r2SCAN+SOC run on YPSe4 in P-1, holes finished: 300 K Seebeck coefficient when doped to 1e+18 carriers per cubic centimeter = 634 μV K⁻¹, 300 K Seebeck coefficient when doped to 1e+19 carriers per cubic centimeter = 437 μV K⁻¹, 300 K Seebeck coefficient when doped to 1e+20 carriers per cubic centimeter = 245 μV K⁻¹, 300 K Seebeck coefficient when doped to 1e+21 carriers per cubic centimeter = 75 μV K⁻¹
HSE06+SOC run on Ba5B4O10F2 in No. 15, positive charge carriers (holes) (remark: The holes are so heavy that they may hop rather than move in bands, which the calculation assumes) finished: 300 K Seebeck coefficient when doped to 1e+18 carriers per cubic centimeter = 678 μV K⁻¹, 300 K Seebeck coefficient when doped to 1e+19 carriers per cubic centimeter = 480 μV K⁻¹, 300 K Seebeck coefficient when doped to 1e+20 carriers per cubic centimeter = 282 μV K⁻¹, 300 K Seebeck coefficient when doped to 1e+21 carriers per cubic centimeter = 90 μV K⁻¹